Simulation summary

| Formula | Space group | System | Method | Result |
|---|---|---|---|---|
| YSc4InN6 | Cm | +2% biaxial strain in the (100) plane, other dimensions held | LAK | calculated smallest direct gap 1.222 eV |
| ordered W0.5Mo0.5Se2 | - | isolated sheet, biaxially strained in plane by +1% | GGA-PBEsol | directionally averaged hole effective mass (harmonic mean) 0.513 m_e; strain-induced change in total energy 2.630 meV atom⁻¹; avg. in-plane σ2D (tension > 0) 1.421 N/m |